## wurtzite GaN, $\mathrm{Zn_{Ga}}$-$\mathrm{V_{N}}$ complex, charge +1, spin 1/2, about Cs symmetry, nucleus: Ga with 3 N at 1.89 Å, 3.51 Å from the atom with the most spin
PBEsol on HSE06 geometries results
remark: this charge is never the stable one
e²qQ/h for ⁶⁹Ga: 84.2 MHz
Voronoi spin population of the atom: 0.132 electrons